orthorhombic ordered Hg0.2Zn0.8Te [No. 44] by MACE-MPA-0+D3(BJ) (machine-learned potential) -> bulk modulus 50 GPa
triclinic copper(II) metavanadate [No. 2], (1 1 0) slab, thickness t = 6.4 Å by DFT-r2SCAN -> largest spin moment on one atom 0.660 μB